Simulation summary

Within PBEsol ΔSCF on r²SCAN+rVV10 geometries, an F atom (bonded to Mo, and to Si of the surface; one of 3 alike) of intact adsorbed MoF6 on bare CoSi2(111) slab whose topmost trilayer is Si–Co–Si (adsorbed at an areal density of 0.91/nm²) (remark: its lab check passed, but had no case like this; partly dissociated, with a bond stretched by over 18%; at best metastable, as a reacted form is lower) is found to have an EB(F 1s) (EF = 0, calibrated to one experimental line) of 685.75 eV.
An F atom (in F3Si; bonded to Si, and to Ti of the surface) of reacted SiF4 (split into F3Si (on O and Ti) and F (on Ti)) on clean anatase TiO2(101) (adsorbed at an areal density of 0.86/nm²) was studied in r²SCAN ΔSCF on r²SCAN+rVV10 geometries (remark: its lab check passed, but had no case like this; other products may be lower), where its F 1s BE (vs. E_vac of the adsorbate-free surface, one-point calibration to experiment) equals 692.77 eV.
A surface F atom (bonded to Zn, and to Ga of the adsorbate; 0.3 Å below the adsorbate-free surface's top heavy atom) beside reacted GaMe3 (split into C2H6Ga (on F and O) and CH3 (on Zn)) on fluorinated hexagonal (wurtzite) ZnO(10-10) with a surface F density of 11.9 nm⁻² (adsorbed at an areal density of 0.75/nm²) was studied in r²SCAN ΔSCF on r²SCAN+rVV10 geometries (remark: its lab check passed, but had no case like this; the surface is metastable, as it has a lower form; other products may be lower), where its F 1s BE (vs. E_vac of the adsorbate-free surface, one-point calibration to experiment) equals 691.32 eV.
An F atom (in C5H2F5O2; bonded to C; one of 4 alike) of reacted hexafluoroacetylacetone (enol) (split into C5H2F5O2 (on Al and N) and F (on Al)) on bare AlN(10-10) (coverage 1.08 per nm²) was studied in PBEsol ΔSCF on r²SCAN+rVV10 geometries (remark: its lab check passed, but had no case like this; other products may be lower), where its F 1s BE (vs. E_vac of the adsorbate-free surface, one-point calibration to experiment) equals 693.42 eV.
Within r²SCAN ΔSCF on r²SCAN+rVV10 geometries, an F atom (bonded to Ta; one of 2 alike) of intact adsorbed TaF5 on clean α-Al2O3(0001) (adsorbed at an areal density of 0.73/nm²) (remark: its lab check passed, but had no case like this) is found to have a F 1s BE (vs. E_vac of the adsorbate-free surface, one-point calibration to experiment) of 689.88 eV.
An F atom (bonded to Cl, and to Hf of the surface; F-Cl 1.85 Å, F-surface Hf 2.29 Å) of intact adsorbed ClF3 on bare m-HfO2(-111) surface (adsorbed at an areal density of 0.76/nm²) was studied in PBEsol ΔSCF on r²SCAN+rVV10 geometries (remark: its lab check passed, but had no case like this; at best metastable, as a reacted form is lower; less sure, as electrons probably drifted into a level that the hole pulls down), where its F 1s BE (vs. E_vac of the adsorbate-free surface, one-point calibration to experiment) equals 690.34 eV.
Within r²SCAN ΔSCF on r²SCAN+rVV10 geometries, an F atom (in F4Ta; bonded to Ta; one of 2 alike) of reacted TaF5 (split into F4Ta (on Si and Ti) and F (on Ti)) on bare C54-TiSi2(001) (coverage 0.64 per nm²) (remark: its lab check passed, but had no case like this; the thin slab distorts; the surface is metastable, as it has a lower form; other products may be lower) is found to have an EB(F 1s) (EF = 0, calibrated to one experimental line) of 684.57 eV.
Within r²SCAN ΔSCF on HSE06 geometries, an added F atom (bonded to 1 Si at 1.66 Å; 0.6 Å into the Si from the interface) at a regular Si-Si bond with added F (charge +1; 0.9 Å into the Si from the interface) in a stack of Si4O5N2/Si(001) (remark: atoms' shifts narrowly missed their lab check; one small model of the interface) is found to have a F 1s peak position in binding energy (zero at the Si VBM, one-point experimental calibration) of 686.61 eV.
Within HSE06 ΔSCF on r²SCAN+rVV10 geometries, an F atom (bonded to C; F-C 1.37 Å; one of 4 alike) of intact adsorbed hexafluorobutadiene on clean GaAs(110) surface (adsorbed at an areal density of 0.74/nm²) (remark: its lab check passed, but had no case like this) is found to have a F 1s BE (vs. E_vac of the adsorbate-free surface, one-point calibration to experiment) of 691.62 eV.
Within HSE06 ΔSCF on r²SCAN+rVV10 geometries, an F atom (bonded to Si of the surface; F-surface Si 1.65 Å) of reacted SF6 (split into F4S (with no bond to the surface) and 2 × F (on Si)) on Si0.5Ge0.5(100), with OH on each dimer's Si and H on its Ge, on alternate sides of the row (coverage 0.82 per nm²) (remark: its lab check passed, but had no case like this; one random arrangement of the alloy; other products may be lower) is found to have a F 1s BE (vs. E_vac of the adsorbate-free surface, one-point calibration to experiment) of 690.10 eV.
Within PBEsol ΔSCF on r²SCAN+rVV10 geometries, an F atom (bonded to Ti of the surface; accepting an H bond from N; one of 2 alike) of reacted F2 (split into 2 × F (on Ti)) on (111) face of TiN with NH filling all positions of the missing next nitrogen layer (adsorbed at an areal density of 1.08/nm²) (remark: its lab check passed, but had no case like this; an idealized termination; other products may be lower) is found to have an EB(F 1s) (EF = 0, calibrated to one experimental line) of 683.85 eV.
An added F atom (bonded to 2 Hf at 2.12 to 2.18 Å with an angle of 109°; 1.0 Å into the amorphous HfO2 from the interface) at an O vacancy with added 2 F (charge 0; 0.5 Å into the amorphous HfO2 from the interface) in a stack of amorphous SiO2 capped with amorphous HfO2 was studied in r²SCAN ΔSCF on HSE06 geometries (remark: atoms' shifts narrowly missed their lab check; one small model of the interface; includes a wider rearrangement of the stack), where its F 1s core-level binding energy referenced to the a-HfO2 VBM (calibrated against one experimental line) equals 682.62 eV.
A surface F atom (bonded to B of the adsorbate; 2.7 Å above the adsorbate-free surface's top heavy atom) beside reacted BCl3 (split into BCl2F (with F from the slab, with no bond to the surface) and Cl (on Si)) on Si(111), with one F on each top Si atom (coverage 0.87 per nm²) was studied in PBEsol ΔSCF on r²SCAN+rVV10 geometries (remark: its lab check passed, but had no case like this; an idealized termination; other products may be lower), where its F 1s BE (vs. E_vac of the adsorbate-free surface, one-point calibration to experiment) equals 693.02 eV.
An F atom (bonded to Zr of the surface) of reacted SF4 (split into F3S (on O and Zr) and F (on Zr)) on bare m-ZrO2(-111) surface (adsorbed at an areal density of 0.75/nm²) was studied in r²SCAN ΔSCF on r²SCAN+rVV10 geometries (remark: its lab check passed, but had no case like this; other products may be lower), where its F 1s BE (vs. E_vac of the adsorbate-free surface, one-point calibration to experiment) equals 689.10 eV.
Within RPBE ΔSCF on r²SCAN+rVV10 geometries, an F atom (bonded to 3 Co of the surface; one of 2 alike) of reacted SF4 (split into F2S (on Co) and 2 × F (on Co)) on clean Co(0001) surface (adsorbed at an areal density of 1.19/nm²) (remark: its lab check passed, but had no case like this; other products may be lower) is found to have an EB(F 1s) (EF = 0, calibrated to one experimental line) of 683.75 eV.
Within HSE06 ΔSCF on r²SCAN+rVV10 geometries, an F atom (bonded to Si of the surface; one of 3 alike) of reacted ClF3 (split into Cl (on N) and 3 × F (on Si)) on pristine β-Si3N4(0001) (adsorbed at an areal density of 0.67/nm²) (remark: its lab check passed, but had no case like this; the surface is metastable, as it has a lower form; other products may be lower) is found to have a F 1s BE (vs. E_vac of the adsorbate-free surface, one-point calibration to experiment) of 691.53 eV.
Within PBEsol ΔSCF on HSE06 geometries, an added F atom (bonded to 1 Al at 1.82 Å and 1 Ga at 1.91 Å with an angle of 137°; 0.8 Å into the amorphous Al2O3 from the interface at the Ga face (0001) of GaN) at an O vacancy with added 2 F (charge 0; 0.7 Å into the amorphous Al2O3 from the interface at the Ga face (0001) of GaN) in a stack of GaN(0001) with an overlayer of Al2O3 (remark: atoms' shifts narrowly missed their lab check; one small model of the interface; the glass has partly ordered) is found to have a F 1s BE referenced to the GaN VBM (calibrated to a single experimental peak) of 684.36 eV.
An F atom (bonded to 2 Al of the surface; one of 2 alike) of the adsorbed product of the step WF5* → WF4* + F* (earlier: WF6 dissociates at its bond to F) on clean Al(111) surface (adsorbed at an areal density of 0.91/nm²) was studied in r²SCAN ΔSCF on r²SCAN+rVV10 geometries (remark: its lab check passed, but had no case like this; not fully relaxed in its magnetic state; may be in another magnetic state; the product may have lower forms), where its EB(F 1s) (EF = 0, calibrated to one experimental line) equals 685.90 eV.
Within r²SCAN ΔSCF on r²SCAN+rVV10 geometries, an F atom (bonded to 2 In of the surface; one of 2 alike) of reacted ClF3 (split into Cl (on In and P), 2 × F (on In) and F (on P)) on clean InP(110) surface (adsorbed at an areal density of 0.68/nm²) (remark: its lab check passed, but had no case like this; other products may be lower) is found to have a F 1s BE (vs. E_vac of the adsorbate-free surface, one-point calibration to experiment) of 689.02 eV.
An F atom (in HF, which has no bond to the surface; bonded to H; donating an H bond to F) of reacted F2 (split into F (on Si) and HF (with H from the slab, with no bond to the surface)) on Si-face 4H-SiC(0001) with 1 ML of H in on-top sites (adsorbed at an areal density of 1.02/nm²) was studied in HSE06 ΔSCF on r²SCAN+rVV10 geometries (remark: other products may be lower), where its F 1s BE (vs. E_vac of the adsorbate-free surface, one-point calibration to experiment) equals 691.49 eV.
Within PBEsol ΔSCF on HSE06 geometries, an added F atom (bonded to 2 Hf at 2.14 to 2.16 Å with an angle of 100°; 0.5 Å into the amorphous HfO2 from the interface) at an O vacancy with added 2 F (charge 0; 0.2 Å into the amorphous HfO2 from the interface) in a stack of amorphous InGa3Zn2O8 capped with amorphous HfO2 (remark: atoms' shifts narrowly missed their lab check; one small model of the interface; includes a wider rearrangement of the stack; a lower structure may be missing) is found to have a core-level F 1s binding energy (on a scale that puts the mean O 1s line of the amorphous HfO2 at 531 eV, calibrated to one measured line of each element) of 686.10 eV.